DFT results

Task: estimate the r²SCAN+rVV10 result for Ba2Cu [#139].
Answer: L* 70, CIE a* 7, b* 4 and chroma C* 8

Task: estimate the r²SCAN+rVV10 result for Bi2CuMnSe5 [#36].
Answer: stiffness matrix element C55 12.5 GPa and stiffness matrix element C66 14.5 GPa

Task: estimate the r²SCAN+U result for CrMgMn3O8 [#12].
Answer: effective mass of conduction electrons along a direction inclined 18° to the reciprocal lattice vector a* 0.88 m_e, electron effective mass in a direction tilted 18 degrees from the c axis 1.1 m_e and electron effective mass along b 1.2 m_e

Task: estimate the r²SCAN+rVV10 result for Cs4TeSe [P4/mmm].
Answer: cell volume per atom 53.0 Å³ per atom

Q: What does DFT-r2SCAN give for Mn4AuGaC2 [P-6m2]?
A: The Ga-site V_zz is -10.3 ×10²¹ V/m², the EFG asymmetry parameter η at the Ga site is 0.00, the Ga NQCC (absolute value) is 42.5 MHz, the highest nuclear quadrupole resonance frequency of gallium is 21.2 MHz, the C-site V_zz is 0.39 ×10²¹ V/m² and the EFG asymmetry parameter η at the C site is 0.00.

Task: estimate the DFT-r2SCAN result for MgRh2PdB [P4/mmm].
Answer: DOS at the Fermi level 0.63 per eV per atom

Q: What does DFT-r2SCAN give for MnPt5Cu2 [I4/mmm]?
A: The L* is 84, the CIE a* is 1, the b* is 3 and the chroma C* is 3.

Q: What does DFT-r2SCAN give for As2NiRhSr [#119]?
A: The number of electrons in occupied 4p states per As atom is 3.9 and the mean energy of the filled arsenic 4p states measured from the Fermi level is -4.06 eV.

Task: estimate the DFT-r2SCAN result for WRu4Al3 [I4/mmm].
Answer: real relative permittivity (n² − k²) at 633 nm 19 and imaginary permittivity ε″ at 633 nm 22

Q: What does DFT-r2SCAN give for OPt2Y4 [#11]?
A: The minimum Y–O interatomic distance is 2.20 angstrom and the minimum Y–Pt interatomic distance is 2.82 angstrom.

Q: What does r²SCAN+U give for GdO6Sr2W [#12]?
A: The effective mass of conduction electrons along a direction inclined 5° to the reciprocal lattice vector a* is 0.62 m_e and the electron mass transverse to that direction is 1.2 m_e.

Q: What does DFT-HSE06 give for O8Sr6Ti [#225]?
A: The theoretical E_g^dir is 4.77 eV and the theoretical E_g (with SOC) is 4.75 eV.